formula  symmetry  case  method  remark  result
GdFe2Ge2  I4/mmm  -  DFT-r2SCAN  -  electrons per atom (filled shells, Gd 5d) 2.3; band centre from the Fermi level (filled shells, Gd 5d) -2.80 eV; electrons per atom (filled shells, Gd 4f) 7.1; band centre from the Fermi level (filled shells, Gd 4f) -5.16 eV; electrons per atom (filled shells, Fe 3d) 6.7; band centre from the Fermi level (filled shells, Fe 3d) -2.68 eV
BaCa2S3  P-3m1  -  r2SCAN+rVV10  -  distance to the next valence band 0.03 eV
FrPu2Cl7  #65  -  r2SCAN+rVV10  -  electron density of states mass 11 m_e; effective density of conduction states at 300 K 9.7e+20 per cm³; distance to the next conduction band of its spin 0.04 eV; hole density of states mass 18 m_e; effective density of valence states at 300 K 1.9e+21 per cm³; distance to the next valence band of its spin 0.01 eV
Sc7Ru2Te2  #44  -  DFT-r2SCAN  metallic, and in good metals electrons carry most of the heat  bulk over shear modulus 2.11; longitudinal sound speed 4.98 km/s; transverse sound speed 2.68 km/s; mean sound speed 3.00 km/s; Debye temperature 318 K; minimum lattice thermal conductivity 0.73 W/(m K)
Cs2WI2Cl4  #139  -  r2SCAN+U+rVV10  -  quadrupole coupling size (Cl) 22.7 MHz; highest NQR line (Cl) 11.9 MHz
MgZn2Ga  #63  -  DFT-r2SCAN  -  interband ε2 (0.5 eV) 32; interband ε2 (0.75 eV) 29; interband ε2 (1 eV) 59; interband ε2 (1.25 eV) 60; interband ε2 (1.5 eV) 42; interband ε2 (2 eV) 48
MnCo7  Fm-3m  -  DFT-r2SCAN  -  volume 11 Å³ per atom
CsLi(NH2)2  #180  -  DFT-r2SCAN  -  mean Bader charge (Cs) 0.81 e; mean Bader charge (Li) 0.89 e; mean Bader charge (N) -1.38 e; mean Bader charge (H) 0.27 e
HfRhIrPt  #47  -  DFT-r2SCAN  -  shear modulus 153 GPa; Young's modulus 385 GPa; Poisson ratio 0.26; density 18 g/cm³; hydrostatic bulk modulus 266 GPa; universal anisotropy index 0.30
Li2TlScCl6  R-3  -  DFT-HSE06  -  computed least direct gap 5.10 eV; computed band gap with spin-orbit coupling 4.66 eV; computed least direct gap with spin-orbit coupling 4.98 eV
WFeIr2  #47  Ir-193 Moessbauer spectrometry  DFT-r2SCAN  -  isomer shift against Ir metal (Ir) 0.78 mm/s
Pt3Ag2  #166  -  DFT-r2SCAN  -  interband ε2 (3 eV) 11; interband ε2 (5 eV) 5.2
LaGaTiO5  #15  -  DFT-r2SCAN  -  electrons per atom (filled shells, La 5d) 1.1; band centre from the valence band top (filled shells, La 5d) -2.55 eV; electrons per atom (filled shells, La 4f) 0.2; band centre from the valence band top (filled shells, La 4f) -1.60 eV; electrons per atom (filled shells, Ga 4s) 0.5; band centre from the valence band top (filled shells, Ga 4s) -5.40 eV
PaNp4S10  #87  -  DFT-HSE06  -  computed least direct gap 0.89 eV
Ru3Pt5  P4/mmm  -  DFT-r2SCAN  -  formation energy 0.0 eV per atom
AgFe2S3  #14  -  DFT-HSE06  -  computed least direct gap 2.24 eV
PdPtZnAl  #216  -  DFT-r2SCAN  -  electrons per atom (filled shells, Pd 4d) 9.5; band centre from the Fermi level (filled shells, Pd 4d) -3.70 eV; electrons per atom (filled shells, Pt 5d) 9.2; band centre from the Fermi level (filled shells, Pt 5d) -3.96 eV; electrons per atom (filled shells, Zn 3d) 10; band centre from the Fermi level (filled shells, Zn 3d) -7.77 eV
pyrochlore Sc2Ge2O7  -  -  DFT-r2SCAN  -  electron density of states mass 7.1 m_e; effective density of conduction states at 300 K 4.7e+20 per cm³; distance to the next conduction band 0.00 eV; hole mass 2.3 m_e; hole density of states mass 11 m_e; effective density of valence states at 300 K 8.7e+20 per cm³
Ba5In2Al2IrO13Cl  #194  -  DFT-r2SCAN  -  electron effective mass 7.60 electron masses
BaSr5Mg6  #65  -  DFT-r2SCAN  -  plasma frequency 3.42 eV; rms Fermi velocity 4.32 ×10⁵ m/s; resistivity times mean free path 20.4 ×10⁻¹⁶ Ω m²; lowest plasma frequency 3.12 eV; highest plasma frequency 3.70 eV; resistivity times mean free path along best axis 18.7 ×10⁻¹⁶ Ω m²
Ni2InSnO6  #146  -  r2SCAN+U  -  plasma frequency 1.79 eV; rms Fermi velocity 2.63 ×10⁵ m/s; resistivity times mean free path 42.7 ×10⁻¹⁶ Ω m²; lowest plasma frequency 1.68 eV; highest plasma frequency 2.01 eV; resistivity times mean free path along best axis 36.2 ×10⁻¹⁶ Ω m²
Pb2SBr2  #63  -  r2SCAN+rVV10  -  electron mass (along a) 0.30 m_e; electron mass (along b) 0.40 m_e; electron mass (along c) 0.54 m_e
CaLa2Ni4In2  #12  -  DFT-r2SCAN  -  volume 21 Å³ per atom
MgRh2  Cm  -  DFT-r2SCAN  -  permittivity at 633 nm (ε1) -13; permittivity at 633 nm (ε2) 26
ZnMnIn2Br6  #1  -  r2SCAN+U+rVV10  -  largest spin moment within a sphere 4.37 μB
antifluorite Li2S  #225  -  DFT-HSE06  -  computed least direct gap 5.34 eV; computed band gap with spin-orbit coupling 4.32 eV
HfMn6GaGe5  #183  -  DFT-r2SCAN  -  formation energy -0.2 eV per atom
Cs3Rb(SeO3)2  #164  -  r2SCAN+rVV10 shifted to the HSE06 gap  -  refractive index at long wavelengths 1.69; electronic permittivity 2.85; refractive index at 589 nm 1.71; birefringence at long wavelengths 0.074; birefringence at 589 nm 0.079; Abbe number 43
BaCa2Pt  Cmcm  -  DFT-r2SCAN  -  bulk modulus 22 GPa
antiperovskite Ca3GeN  -  -  DFT-r2SCAN  -  site moments (Ge) 0.30 μB
C6H10N2Na2O10S2Zn  #14  -  r2SCAN+rVV10  -  mean Bader charge (Na) 0.90 e; mean Bader charge (Zn) 1.37 e; mean Bader charge (C) 0.65 e; mean Bader charge (O) -1.37 e; mean Bader charge (N) -1.16 e; mean Bader charge (H) 0.23 e
Rb3AsBr6  #14  -  r2SCAN+rVV10 shifted to the HSE06 gap  -  onset of direct absorption at 1 per μm 3.94 eV; computed onset above band gap 0.07 eV; onset of direct absorption at 10 per μm 4.01 eV; direct absorption at 589 nm 0.00 per μm; efficiency of an ideal solar cell 0.5 μm thick by direct absorption 0.1 %